Computed values

formula, symmetry, case, theory, remark, result
tetragonal TiVMn, "P4mm, tetragonal", -, r²SCAN, -, density 5.79 g/cc; signed distance to the hull of all other phases (positive above) 55 meV per atom; cohesive energy E_c 4.29 eV atom⁻¹; N(E_F) 0.88 per eV per atom
monoclinic Gd₄CN₂Se, "P2₁/m, monoclinic", -, r²SCAN, the magnetic order is undecided, net spin moment 0.0 μ_B/atom
monoclinic NaErCl₄, "P2/c, monoclinic", -, HSE06, 4f levels left out, calculated E_g^dir 6.43 eV
cubic Li₂CdGe, "F-43m, cubic", -, r²SCAN, -, density 4.95 g/cc; signed distance to the hull of all other phases (positive above) 8 meV per atom; cohesive energy E_c 2.35 eV atom⁻¹
orthorhombic RbMn₄AsSe₃, "Amm2, orthorhombic", "double counting: following, kelvin: 600", PBEsol+DMFT at 600 K, -, "DMFT magnetic-ion character of the band-edge states (lesser of the two edge values, 0 if there is no gap or a broad band defines it) 29 %"
monoclinic NiRuSe₄, "P2₁/c, monoclinic", -, r²SCAN, -, "maximum local magnetic moment 1.19 Bohr magnetons; magnetisation μ_0M 0.00 T; lowest energy among non-FM spin configurations, referenced to FM -78 meV per magnetic atom"
Sr3Fe2O5Br2, I4/mmm, -, r2SCAN+U, -, density 4.97 g/cc; signed distance to the hull of all other phases (positive above) -16 meV per atom
orthorhombic LiZnF₃, "Pnma, orthorhombic", -, r²SCAN, -, density 4.22 g/cc; cohesive energy E_c 3.93 eV atom⁻¹
tetragonal CsPt₂In, "I-42d, tetragonal", -, r²SCAN, -, density 8.86 g/cc; cohesive energy E_c 3.43 eV atom⁻¹
BaFeH8, I-4m2, -, r²SCAN, -, calculated E_g^dir 2.67 eV
monoclinic CsAlI₄, "P2₁/c, monoclinic", -, HSE06, -, net spin moment 0.0 μ_B/atom
Li3IrO4, P-1, -, PBE, -, density 6.37 g/cc; cohesive energy E_c 4.56 eV atom⁻¹; N(E_F) 0.28 per eV per atom
Rb2NaCrF5, P4/mmm, -, r²SCAN, -, formation energy from the elements -2.9 eV atom⁻¹
tetragonal Eu₂BrClF₂, "P4/nmm, tetragonal", -, r²SCAN, -, density 6.17 g/cc; signed distance to the hull of all other phases (positive above) 1 meV per atom; cohesive energy E_c 4.85 eV atom⁻¹
tetragonal Mn₂OTe, "P4/mmm, tetragonal", -, r²SCAN, -, formation energy from the elements -1.1 eV atom⁻¹
RaLaCo2O5, C2/m, -, r2SCAN+U, -, V/N 14 A^3/atom
monoclinic NaPS₃, "P2₁, monoclinic", -, HSE06, -, calculated E_g^dir 4.03 eV
hexagonal Np₃Ga₈, "P6/mmm, hexagonal", -, r²SCAN, -, V/N 22 A^3/atom
cubic RhAsS, "P2₁3, cubic", -, r²SCAN, -, bulk modulus K 155 GPa
monoclinic HfTaO₄, "C2/m, monoclinic", -, r2SCANh, -, calculated band-gap energy 1.1 eV
trigonal HSi₂O₃Cl, "P3, trigonal", -, optB86b-vdW, -, net spin moment 0.0 μ_B/atom
BaY2TiO6, P21, -, r²SCAN, -, formation energy from the elements -3.6 eV atom⁻¹
monoclinic Cs₂TlBiCl₆, "P2₁/c, monoclinic", -, r2SCAN+rVV10, -, density 4.21 g/cc; signed distance to the hull of all other phases (positive above) 13 meV per atom; cohesive energy E_c 3.16 eV atom⁻¹
trigonal LaAlSiO₅, "P3₁, trigonal", -, DD-r2SCANH with spin-orbit coupling, -, E_g^dir − E_g (DD-r2SCANH) 0.05 eV
orthorhombic KIn₂F₇, "Cmmm, orthorhombic", -, r²SCAN, -, formation energy from the elements -2.9 eV atom⁻¹
tetragonal EuBeF₄, "I4₁/a, tetragonal", -, r²SCAN, -, formation energy from the elements -3.8 eV atom⁻¹
orthorhombic Ba₂La₂Cu₄O₉, "Amm2, orthorhombic", -, r²SCAN, -, density 6.59 g/cc; signed distance to the hull of all other phases (positive above) 33 meV per atom; cohesive energy E_c 5.25 eV atom⁻¹; N(E_F) 0.07 per eV per atom
inverse perovskite Ba₃PbO, "Pm-3m, cubic", -, PBE, -, formation energy from the elements -1.4 eV atom⁻¹
hexagonal KZnP, "P6₃/mmc, hexagonal", -, LAK, -, formation energy from the elements -0.6 eV atom⁻¹
rhombohedral Al₃RhO₆, "R-3, rhombohedral", "gap: HSE06, wavelength: 589, thickness: 500", "an independent-particle absorption spectrum (r2SCAN+rVV10, shifted to HSE06's gap)", -, ν_d 33.6
monoclinic WCo₃B₄, "Pm, monoclinic", -, r²SCAN, -, net spin moment 0.0 μ_B/atom
trigonal Bi₂Ge₅Te₈, "P-3m1, trigonal", -, r2SCAN+rVV10, -, formation energy from the elements -0.1 eV atom⁻¹